Zr2PdSb3 (P-4m2) was studied in r²SCAN, where its computed energy band gap equals 0.00 eV.

the (211) La3SnO surface (Pm-3m) was studied in r2SCAN+rVV10, where its surface energy per unit area equals 1.14 J/m^2.